BEEF-vdW, on RPBE's structures predicts that L12 Pt$_3$Pb(111) has a ΔE$_{ads}$ of H* (DFT, BEEF-vdW) of -0.39 eV.